DFT results

Task: estimate the HISS result for the zinc cadmium tin oxide ZnCdSn3O8 [#8] (remark: doubtful: the cell and its end members may not have kept one structure).
Answer: mixing energy relative to Cd2Sn3O8 and Zn2Sn3O8 in the C2/m structure 9.398 meV atom⁻¹